Simulation summary

Re incorporated on the Ga sublattice (ReGa) in wurtzite gallium mononitride (charge +1, spin 1/2, about Cs symmetry, nucleus: Re with 4 N at 1.93 to 2.04 Å, part of the defect and with the most spin) was studied in r²SCAN on HSE06 geometries (remark: transition-metal guests' couplings missed their lab check; the orbital term is left out, and may be large), where its anisotropic ¹⁸⁷Re hyperfine constant b (A∥ = a + 2b) equals -177 MHz.